Simulation summary

GGA-PBEsol predicts that a neutral Sn-on-Zn antisite defect (site 2 of 2) in Ag₆Zn₆Sn [C2/m, no. 12] (26-atom cell, from the pure elements) has an E_f of 0.81 eV.
HSE gives the neutral Ce vacancy in CeRu₂P₂ [I4/mmm, no. 139] (25-atom cell, from the pure elements) (remark: doubtful: it includes the strain energy of another functional's geometry) an E_f of 1.82 eV.